First-principles data

With MACE-MPA-0 (machine-learned potential), we obtain for Ga₄AlBN₆ [Cm, monoclinic] a formation energy from the elements of -0.64 eV atom⁻¹.
With PET-OMAD-S (machine-learned potential), we obtain for AgBS2 [I-42d] a formation energy from the elements of -0.30 eV atom⁻¹.
With PET-OMat-S (machine-learned potential), we obtain for CaSn₂Pb [P4/mmm, tetragonal] a formation energy from the elements of -0.36 eV atom⁻¹.
Calculations on K₂LuAgI₆ [Fm3̄m, cubic] with PBEsol yield a formation energy from the elements of -1.29 eV atom⁻¹.
Calculations on T′-phase La₂CuO₄ with PBEsol yield a formation energy from the elements of -2.70 eV atom⁻¹.
Calculations on Sr₂TiPbO₆ [P4/mmm, tetragonal] with MS2 (remark: doubtful: it includes the strain energy of another functional's geometry) yield a formation energy from the elements of -2.54 eV atom⁻¹.
With revPBE, we obtain for LuScTa2O8 [P2] a formation energy from the elements of -3.12 eV atom⁻¹.
With SevenNet-l3i5 (machine-learned potential), we obtain for IrNiGeSi [Pmn2₁, orthorhombic] a formation energy from the elements of -0.48 eV atom⁻¹.
With PBEsol, we obtain for Li₂LuBiS₄ [C2/m, monoclinic] a formation energy from the elements of -1.32 eV atom⁻¹.
Calculations on BiAlO₃ [R3̄, rhombohedral] with PBE yield a formation energy from the elements of -2.09 eV atom⁻¹.
With LDA, we obtain for Al₂CO [P6̄m2, hexagonal] (remark: doubtful: it includes the strain energy of another functional's geometry) a formation energy from the elements of -1.32 eV atom⁻¹.
Calculations on Ti₃HfCN₃ [R3m, rhombohedral] with PET-MAD-S 1.6 (machine-learned potential) yield a formation energy from the elements of -1.76 eV atom⁻¹.
Calculations on Zr3MoTi4Si8 [Pmm2] with PBE yield a formation energy from the elements of -0.45 eV atom⁻¹.
Calculations on LuBiSc₂O₆ [R32, rhombohedral] with PW91 yield a formation energy from the elements of -2.95 eV atom⁻¹.
Calculations on ordered Ga₀.₅Al₀.₅P₀.₅As₀.₅ [R3m, rhombohedral] with PBEsol yield a formation energy from the elements of -0.41 eV atom⁻¹.
With r2SCAN, we obtain for ScNbInC [P6₃mc, hexagonal] a formation energy from the elements of -0.69 eV atom⁻¹.
With PBEsol, we obtain for Cs₂AgCuO₂ [C2/m, monoclinic] a formation energy from the elements of -0.87 eV atom⁻¹.
Calculations on BaAl2SnO6 [P4/mmm] with PBEsol yield a formation energy from the elements of -2.29 eV atom⁻¹.
Calculations on Ga3Al5As8 [P3m1] (P3m1 order with 38% unlike pairs) with PBE yield a formation energy from the elements of -0.43 eV atom⁻¹.
With r2SCAN, we obtain for MnTiO₂Br₂ [Pmm2, orthorhombic] (remark: doubtful: it includes the strain energy of another functional's geometry) a formation energy from the elements of -2.19 eV atom⁻¹.
Calculations on SrCaNi5Zn5 [Cmm2] with MACE-MPA-0 (machine-learned potential) yield a formation energy from the elements of -0.23 eV atom⁻¹.
Calculations on TiP-type MoC with PBEsol (remark: doubtful: it includes the strain energy of another functional's geometry) yield a formation energy from the elements of -0.12 eV atom⁻¹. As measured, MoC (phase not stated) has a formation enthalpy of -2 kcal/mol, or -0.0434 eV/atom (298 K).
Calculations on Ca₄SbNbS₈ [C2/m, monoclinic] with PBE yield a formation energy from the elements of -1.29 eV atom⁻¹.
With LDA, we obtain for Ta2W2GeSi7 [Imm2] (remark: doubtful: it includes the strain energy of another functional's geometry) a formation energy from the elements of -0.41 eV atom⁻¹.